Calculated properties

| Compound | Symmetry | Case | Theory | Remark | Result |
|---|---|---|---|---|---|
| CsSc$_4$Se$_6$ | #25 | - | r²SCAN | - | E$_{form}$ -1.92 eV atom⁻¹ |
| Ca$_2$Sn$_2$SeS$_3$ | #139 | - | r²SCAN+rVV10 | - | G-modulus 33 GPa; Young's modulus E 85 GPa |
| Ti$_6$Ta$_3$Pb$_4$C$_6$Sb$_2$ | #12 | - | r²SCAN | - | density 9.03 g/cm^3; signed distance to the hull of all other phases (positive above) 34 meV/atom; cohesive energy of the solid 6.08 eV atom⁻¹; total density of states (TDOS) at E$_F$ 0.23 per eV per atom |
| NaAlGe | R-3m | - | r²SCAN | - | E$_{form}$ -0.18 eV atom⁻¹ |
| Re$_3$B$_4$ | #63 | (111)-oriented surface | r²SCAN | - | surface formation energy 3.12 J/m² |
| LaY3Hf2Ta2N10 | P1 | (041) surface | r²SCAN | may be polar | surface formation energy 1.78 J/m² |
| BPH | #8 | - | r²SCAN | - | volume per atom 11.4 Å³/atom |
| Pd$_6$B | #5 | - | r²SCAN | the magnetic order is undecided | net magnetic moment μ 0.05 Bohr magnetons per atom |
| CaC2-type BaO$_2$ | - | - | HSE | - | calculated E$_g$ 3.82 eV |
| Al$_3$BC | #185 | - | HSE | - | calculated minimum direct energy gap 1.97 eV |
| SrSc$_7$In$_7$HfF$_{48}$ | #1 | - | r²SCAN0 | - | E$_{form}$ -3.71 eV atom⁻¹ |
| sodalite-type Sr$_4$Al$_6$O$_{12}$Se | - | - | HSE | - | E$_{form}$ -3.10 eV atom⁻¹ |